formula & symmetry & system & method & remark & result \\
\hline
Ni3Cu & Pm-3m & (110) surface & r2SCAN & - & E_surf 2.3 J/m^2 \\
CuAl2-type Ta2Ni & I4/mcm & (301) surface, no spin & r2SCAN & - & E_vac − EF 4.0 eV \\
C3Ti2Zr2 & C2/m & (101)-oriented surface & r2SCAN & - & E_vac − EF 3.5 eV \\
Cu2FeI4 & I-42m & - & HSE06 & - & largest atomic magnetic moment 3.59 μ_B; saturation magnetisation μ_0M_s 0.00 T; energy advantage of parallel spin alignment over the best alternative arrangement -2 meV per magnetic atom \\
AgBi2F12 & P-1 & (001) surface & r2SCAN+rVV10 & - & E_surf 0.2 J/m^2 \\
ZrWN2 & P4/mmm & (210) surface & r2SCAN & perhaps lowered by a distortion & E_surf 0.9 J/m^2 \\
MgHgS2 & Pmn21 & - & AMSET (on r2SCAN's bands) & - & electron mobility in the cell 97.0 cm² V⁻¹ s⁻¹; hole drift mobility in the PV cell 11.9 cm² V⁻¹ s⁻¹ \\
Na3Sn & I4/mmm & - & r2SCAN & - & ρ_calc 2.82 g/cm³; energy above the lowest-energy combination of other phases 36 meV/atom; cohesion energy 1.81 eV per atom; density of states at the Fermi level 0.33 per eV per atom \\
MgMo3S4 & P1 & - & r2SCAN & - & formation energy per atom -1.0 eV per atom \\
LiSm2OsO6 & P21/c & - & r2SCAN & 4f moments left out & net magnetization 0.0 μ_B/atom \\
karrooite (MgTi2O5) & Cmcm & - & HSE06 & - & net magnetization 0.0 μ_B/atom \\
wolframite-type scandium orthoniobate & - & - & r2SCAN & - & net magnetization 0.0 μ_B/atom \\
Ge4Zr5 & Pnma & - & r2SCAN & - & ρ_calc 7.11 g/cm³; energy above the lowest-energy combination of other phases -35 meV/atom; cohesion energy 5.81 eV per atom; density of states at the Fermi level 0.40 per eV per atom \\
Ba3IrO5 & Immm & - & r2SCAN & the magnetic order is undecided & largest atomic magnetic moment 0.25 μ_B; saturation magnetisation μ_0M_s 0.04 T; magnitude of the spin polarisation P at the Fermi energy 16 %; energy advantage of parallel spin alignment over the best alternative arrangement 0.0 meV per magnetic atom \\
LiPt7 & Fm-3m & (111)-oriented surface & r2SCAN & - & E_surf 1.7 J/m^2 \\
CuCrO2 (copper(I) chromite) & P6_3/mmc & - & spin-polarised G0W0 from r2SCAN & - & energy separation from the CBM up to the lowest empty d state in one-shot GW on r2SCAN 0.00 eV \\